{"formula": "CaCoCuGe2", "sg": "I-4m2, tetragonal", "xc": "r²SCAN", "number of 3d electrons per cobalt atom in filled states": 7.9, "centre of gravity of the occupied Co 3d states with respect to the Fermi energy [eV]": -2.22, "number of 3d electrons per copper atom in filled states": 9.7, "centre of gravity of the occupied Cu 3d states with respect to the Fermi energy [eV]": -3.64, "number of 4s electrons per germanium atom in filled states": 1.5, "centre of gravity of the occupied Ge 4s states with respect to the Fermi energy [eV]": -9.05}
{"formula": "VNi2PdPt", "sg": "P21/m, monoclinic", "xc": "r²SCAN", "number of 3d electrons per vanadium atom in filled states": 3.8, "centre of gravity of the occupied V 3d states with respect to the Fermi energy [eV]": -2.69, "number of 3d electrons per nickel atom in filled states": 8.8, "centre of gravity of the occupied Ni 3d states with respect to the Fermi energy [eV]": -1.87, "number of 4d electrons per palladium atom in filled states": 9.3, "centre of gravity of the occupied Pd 4d states with respect to the Fermi energy [eV]": -3.49}
{"formula": "C12H12O6P2", "sg": "P21/c", "xc": "r2SCAN+rVV10", "number of 2p electrons per oxygen atom in filled states": 5.0, "centre of gravity of the occupied O 2p states with respect to the top of the valence band [eV]": -3.97}
{"formula": "Ba2BiUS6", "sg": "C2/m", "xc": "r2SCAN+rVV10", "number of 5f electrons per uranium atom in filled states": 2.9, "centre of gravity of the occupied U 5f states with respect to the top of the valence band [eV]": -0.87, "number of 3p electrons per sulfur atom in filled states": 4.8, "centre of gravity of the occupied S 3p states with respect to the top of the valence band [eV]": -1.96}